According to r2SCAN meta-GGA, the (10-10) facet of CoF3 [R-3c] (7.4 Å film) (remark: not the ground state) has a net moment of 1.00 μB per atom. At the r2SCAN meta-GGA level, the (1 0 0) facet of W5Mo2 [Fmmm] (6.3 Å film) (remark: doubtful: the cells may differ in a second way, such as a distortion that only some of them made, so their differences needn't come from the stated change) shows a density of states within about 0.2 eV of the Fermi level of 0.731 states/eV per atom. At the RPBE level, CuMgS2 [C2/m] (remark: doubtful: it includes the strain energy of another functional's geometry) shows an energy of formation of -0.62 eV per atom. According to DFT (PBE), a neutral Si vacancy in A15 Mo3Si [Pm-3n] (32-atom cell) has a density of states within about 0.4 eV of the Fermi level of 0.496 states/eV per atom.